## abstraction SiH3Cl(g) + H(g) → SiH3(g) + HCl(g)
transition-state theory with Eckart tunneling on PW6B95-D3(BJ)//ωB97X-D3(BJ) results
remark: a lower saddle may exist
log10 of the rate constant in cm³ molecule⁻¹ s⁻¹ (100 °C, high-pressure limit): -20.3
log10 of the rate constant in cm³ molecule⁻¹ s⁻¹ (200 °C, high-pressure limit): -18.2
log10 of the rate constant in cm³ molecule⁻¹ s⁻¹ (300 °C, high-pressure limit): -16.8
log10 of the rate constant in cm³ molecule⁻¹ s⁻¹ (400 °C, high-pressure limit): -15.7

## homogeneous gas reaction in which Co(CH2CHCH2)(CO)2 oxidatively adds Si2H6 to afford Co(CH2CHCH2)(SiH3)2(CO)2
transition-state theory with Eckart tunneling on PBE0-D3(BJ)//ωB97X-D3(BJ) results
remark: the same calculation in ωB97M-V missed its lab check on rates; may be far slower at low pressure
log10 of the rate constant in cm³ molecule⁻¹ s⁻¹ (100 °C, high-pressure limit): -19.1
log10 of the rate constant in cm³ molecule⁻¹ s⁻¹ (200 °C, high-pressure limit): -18.1
log10 of the rate constant in cm³ molecule⁻¹ s⁻¹ (300 °C, high-pressure limit): -17.5
log10 of the rate constant in cm³ molecule⁻¹ s⁻¹ (400 °C, high-pressure limit): -17.1

## the gas-phase reaction Mo(CO)5 + SiF(OH)(OSiH3)2 → MoH(OSiF(OSiH3)2)(CO)5, second reactant: a molecular model of a silanol beside a fluoride; surface modeled: silica
transition-state theory with Eckart tunneling on r2SCAN-D4//ωB97X-D3(BJ) results
remark: not checked against measurements
log10 of the rate constant in cm³ molecule⁻¹ s⁻¹ (100 °C, high-pressure limit): -25.2
log10 of the rate constant in cm³ molecule⁻¹ s⁻¹ (200 °C, high-pressure limit): -23.5
log10 of the rate constant in cm³ molecule⁻¹ s⁻¹ (300 °C, high-pressure limit): -22.3
log10 of the rate constant in cm³ molecule⁻¹ s⁻¹ (400 °C, high-pressure limit): -21.4

## homogeneous gas-phase protolytic reaction between GeCl4 and N2H4 producing GeCl3NHNH2 and HCl
transition-state theory with Eckart tunneling on PW6B95-D3(BJ)//ωB97X-D3(BJ) results
remark: the same calculation in ωB97M-V missed its lab check on rates
log10 of the rate constant in cm³ molecule⁻¹ s⁻¹ (100 °C, high-pressure limit): -21.8
log10 of the rate constant in cm³ molecule⁻¹ s⁻¹ (200 °C, high-pressure limit): -20.2
log10 of the rate constant in cm³ molecule⁻¹ s⁻¹ (300 °C, high-pressure limit): -19.1
log10 of the rate constant in cm³ molecule⁻¹ s⁻¹ (400 °C, high-pressure limit): -18.3